Ni2Y5Te2 (Cmcm)
functional: r2SCAN+rVV10
Fermi-level DOS including spin-orbit effects: 0.81 per eV per atom